Within r2SCAN, a neutral native palladium interstitial (Pd_{i}) in rhombohedral Pd3AuSn2Sb6 (space group R-3, #148) (supercell size: 24 atoms) is found to have a mean density of states in a window of roughly ±0.4 eV centred on E_F of 0.393 states/eV per atom. Within r2SCAN, a neutral N interstitial in cubic Laves phase LaAl2 (space group Fd-3m) (24-atom cell, Al-rich) (remark: doubtful) is found to have a formation energy E_f of -0.96 eV. Within HSE06, a neutral gallium antisite on the indium site (Ga_{In}) in monoclinic ordered In0.4Ga0.6P (space group C2, #5) (supercell size: 30 atoms) is found to have a calculated largest gap near E_F of 2.079 eV and a calculated occupied-unoccupied gap of 2.079 eV. Measurements on In0.4Ga0.6P (alloy, F-43m) find an optical gap of 1.85 eV (continuous film 3-3.5 nm thick on GaP(111), made by In ion implantation and annealing, optical absorption edge extrapolation). Within r2SCAN, the orthorhombic LaCoO3(100) surface (space group Pnma, #62) (film thickness 10.6 Å) is found to have a specific surface energy of 1.34 J/m^2. Within r2SCAN, a substitutional sodium impurity at the calcium site (Na_{Ca}) in rhombohedral Ca2Ir3O8 (space group R-3m, #166) (1 out of 4) is found to have a mean density of states in a window of roughly ±0.4 eV centred on E_F of 0.594 states/eV per atom. Within HSE06, the L12 TiPt3(311) surface (space group Pm-3m, #221) (film thickness 4.7 Å) is found to have a mean density of states in a window of roughly ±0.2 eV centred on E_F of 0.388 states/eV per atom. Within HSE06, the cubic Fr2NaAlCl6(110) surface (space group Fm-3m, #225) (film thickness 10.9 Å) is found to have a CBM depth below vacuum of 2.38 eV. CrRu5 (space group Amm2) was studied in MACE-MPA-0 (machine-learned potential), where its enthalpy of formation equals 0.02 eV/atom. tetragonal GaAl2P2Sb (space group I-4m2, #119) was studied in LDA (remark: doubtful), where its electron effective mass m* equals 0.33 m_0. Within HSE12s, the tetragonal ordered Ta0.8Nb0.2C(001) surface (space group I4/m, #87) (film thickness 8.9 Å) is found to have a WF of 3.44 eV. tetragonal Zr2Sn (space group I4/mmm, #139) was studied in PET-MAD-S 1.6 (machine-learned potential), where its mean atomic volume equals 22.5 Å³/atom. A neutral vacancy on the lanthanum sublattice (V_{La}) (next to 3 Ge and 3 Te) in triclinic ordered La3GeTe1.5S0.5 (space group P-1, #2) (36-atom simulation cell, with respect to the elemental phases) was studied in PBEsol, where its formation energy E_f equals 4.30 eV. rhombohedral WTi2VC4 (space group R3m, #160) was studied in r2SCAN+SOC, where its mean density of states in a window of roughly ±0.2 eV centred on E_F equals 0.410 states/eV per atom. monoclinic Na6CdGe2 (space group C2/m, #12) was studied in vdW-DF-cx, where its calculated bandgap energy equals 0.00 eV. Within LDA+U, Mo substituting for Sb (5-fold site) in stibnite Sb2S3 (space group Pnma) (1 in 16) is found to have a M_tot per cell of 3 Bohr magnetons and a highest spin moment of any atom of 2.057 Bohr magnetons. A substitutional lead impurity at the boron site (Pb_{B}) (4-fold site) in orthorhombic MgB4 (space group Pnma, #62) (1 out of 32) was studied in HSE06, where its calculated largest gap near E_F equals 0.206 eV and its calculated occupied-unoccupied gap equals 0.000 eV. Within r2SCAN, Al5Sb3Se3 (space group Pmm2) is found to have a unit-cell parameter a of 4.167 Å, a lattice constant b of 12.47 Å and a cell parameter along the c axis of 6.020 Å. Within HSEsol, a substitutional cobalt impurity at the gold site (Co_{Au}) in beta-Ti3Au (doped with 25% cobalt) is found to have a mean density of states in a window of roughly ±0.4 eV centred on E_F of 0.718 states/eV per atom. Within PBEsol, tetragonal Au2GaSb (space group I-42d, #122) (remark: without LO-TO splitting) is found to have a top zone-centre optical mode of 218 cm⁻¹. Within r2SCAN+D3(BJ)-ATM, V substituting for Al in Ti2AlC MAX phase (space group P63/mmc) (1 in 8) is found to have a mean density of states in a window of roughly ±0.4 eV centred on E_F of 0.461 states/eV per atom, a spin polarization near E_F of 2.45 %, a M_tot per cell of 3.036 Bohr magnetons and a highest spin moment of any atom of 2.217 Bohr magnetons. Within r2SCAN, rhombohedral Sc2Te3 (space group R-3, #148) is found to have a unit-cell parameter a of 7.196 Å, a cell parameter along the c axis of 20.52 Å, a D_calc of 5.118 g cm⁻³, a nearest-neighbor distance averaged over all atoms of 2.914 Å and an average distance between Sc and its 6 nearest neighbours of 2.934 Å. When Sc2Te3 (phase not stated) is measured, the density is 5.29 g/cm³. rhombohedral La4Zn3Ga (space group R-3m, #166) was studied in r2SCAN, where its unit-cell parameter a equals 5.311 Å and its cell parameter along the c axis equals 26.07 Å. Zr3N2 (space group R-3c) was studied in r2SCAN, where its mean density of states in a window of roughly ±0.2 eV centred on E_F equals 0.418 states/eV per atom. hexagonal Hf2CSi (space group P6_3/mmc, #194) was studied in SOGGA, where its mean density of states in a window of roughly ±0.4 eV centred on E_F equals 0.337 states/eV per atom. A neutral Cu interstitial in Ba2CuAuO4 (space group P4/mmm) (32-atom cell) was studied in r2SCAN, where its spin polarization near E_F equals -0.15 % and its highest spin moment of any atom equals 0.311 Bohr magnetons. Within PBEsol+U, the (110) surface of NiTaO4 (space group I41md) (11.6 Å film) is found to have a CBM depth below vacuum of 6.92 eV. A nanosheet of monoclinic ZrPtSSe3 (space group Pm, #6) (3-layer slab) was studied in sX-LDA (remark: doubtful), where its ionisation energy equals 5.64 eV. Within HSE06, the tetragonal ScFe4Si2(001) surface (space group P4_2/mnm, #136) (film thickness 5.6 Å) (remark: doubtful: it includes the strain energy of another functional's geometry) is found to have a specific surface energy of 1.65 J/m^2. Within MS0, a substitutional tellurium impurity at the selenium site (Te_{Se}) in a sheet of ordered HfS1.5Se0.5 (1 out of 6) (remark: doubtful: it includes the strain energy of another functional's geometry) is found to have a substitution energy of 0.92 eV. Within PBEsol, S substituting for F (next to 1 Sn) in Rb2PbSnF6 (space group R3) (1 in 24) is found to have a calculated largest gap near E_F of 1.449 eV and a calculated occupied-unoccupied gap of 0.000 eV. Within PET-OMat-S (machine-learned potential), tetragonal Ti8NiIrCo2 (space group I4/mmm, #139) is found to have a G_VRH of 63.09 GPa, a VRH Young's modulus of 165.8 GPa, a Γ-point frequency of the computational cell's topmost phonon branch of 328.1 cm⁻¹, a mixing energy relative to Ti4IrCo and Ti4NiCo in the P4/mmm structure of -7.005 meV atom⁻¹, a ν_VRH of 0.314 and a longitudinal sound speed in the polycrystalline material of 5.733 km/s. tetragonal FeZn (space group P4/mmm, #123) was studied in PBEsol, where its calculated bandgap energy equals 0.00 eV.